Computed values

MACE-MPA-0 (machine-learned potential) run on In₄BAs₅ (I4̄, tetragonal) finished: bulk modulus B0 = 59 GPa
PET-OMAD-S (machine-learned potential) run on ordered Nb₀.₅Ta₀.₅W₂ (Cmmm, orthorhombic) finished: bulk modulus B0 = 246 GPa
SevenNet-0 (machine-learned potential) run on ordered CoSn₁.₅Ge₀.₅ (Pn3̄m, cubic) finished: bulk modulus B0 = 102 GPa
LDA run on rubidium aluminum hydride (Rb₂AlH₅) (P4/mmm, tetragonal) finished: bulk modulus B0 = 24 GPa
PBEsol run on beryllium mercury tin arsenide (BeHgSn₂As₄) (I4̄, tetragonal) finished: bulk modulus B0 = 61 GPa
rigid-ion Morse (force field) run on ZrGeO4 (I41/amd) finished: bulk modulus B0 = 234 GPa [experimental value: ZrGeO4 (I41/a): bulk modulus 238 GPa]
HSEsol run on PdNiSn4 (P4/mmm) finished: bulk modulus B0 = 98 GPa
PBEsol run on LiK₂I₂Br (Immm, orthorhombic) finished: bulk modulus B0 = 15 GPa
PBEsol run on ordered Ba₀.₇₅Sr₀.₂₅BrI (I4mm, tetragonal) finished: bulk modulus B0 = 27 GPa
PBEsol run on ordered Cd₀.₅Zn₀.₅SnAs₂ (I4̄, tetragonal) finished: bulk modulus B0 = 58 GPa
PET-OMAD-S (machine-learned potential) run on Hf₂WAl₃ intermetallic (R3̄m, rhombohedral) finished: bulk modulus B0 = 141 GPa
MACE-MPA-0 (machine-learned potential) run on RbKLiBi intermetallic (P2₁/m, monoclinic) finished: bulk modulus B0 = 13 GPa